First-principles data

We ran HISS on a C<sub>O</sub> center in ferroelectric orthorhombic hafnium oxide (O site with Hf coordination number 4 and average bond distance 2.18 Å, supercell moment 1 μB for charge -1, 0 μB for charge -2) (remark: such values missed their lab check) and found that its relaxation energy (charge -1, from the geometry of charge -2) is 1.12 eV, its Huang Rhys factor (charge -1, from the geometry of charge -2) is 34, its effective phonon energy (charge -1, along the -1/-2 configuration coordinate) is 28 meV, its relaxation energy (charge -2, from the geometry of charge -1) is 1.16 eV, its Huang Rhys factor (charge -2, from the geometry of charge -1) is 34 and its effective phonon energy (charge -2, along the -1/-2 configuration coordinate) is 29 meV. When Y on Ti's site in rutile TiO2 (P42/mnm) is calculated with DD-RSH-CAM (remark: this method missed its lab check), the transition level above valence band (+1/-1) is 0.93 eV and the transition level below conduction band (+1/-1) is 3.18 eV. When an O atom (bonded to 3 In and 1 Zn; 3.22 Å from the defect) at interstitial H (charge -1; as a hydroxyl; nearest metals Zn at 2.5 Å, In at 2.6 Å, In at 2.8 Å, In at 2.9 Å and In at 3.3 Å) in amorphous indium gallium zinc oxide with an atomic ratio of In:Ga:Zn = 10:1:1 is calculated with LAK on r2SCAN geometries (remark: such values missed their lab check; a learned potential made the glass; it may ionize in a larger cell; metals trap two of the electrons, and in HSE06 such forms are almost never as stable as charge +1; the sign means little, as η is near 1), the quadrupole coupling C_Q of ¹⁷O is -2.33 MHz. When Pca2₁ Hf<sub>0.5</sub>Zr<sub>0.5</sub>O<sub>2</sub> with Sc on 3.12% and P on 3.12% of the cation sites (stress-free, Hf<sub>15</sub>Zr<sub>15</sub>ScPO<sub>64</sub> SQS supercell, one configuration) is calculated with HSE06 on r2SCAN+rVV10 geometries (remark: not checked against measurements), the calculated band gap (counting any defect levels) is 5.50 eV.